| Formula | Symmetry | Case | Method | Result |
|---|---|---|---|---|
| Sn2Si5C | I-4 | +3.6% biaxial strain in the (001) plane, other dimensions held | GFN1-xTB (tight binding) | E_strained − E_unstrained 34.16 meV/atom; mean in-plane stress σ∥ (positive = tensile) 6.955 GPa |
| tetragonal LaZn₃Al | I4mm | at 8 GPa | r2SCAN | average volume per atom 18.1 A^3/atom |